When Ca2 Pd1 Zn1 (P2$_1$/m, #11) is calculated with DFT (r2SCAN), the mean Bader basin volume (Ca) is 16.1 Å³, the mean Bader basin volume (Pd) is 37.0 Å³ and the mean Bader basin volume (Zn) is 30.4 Å³.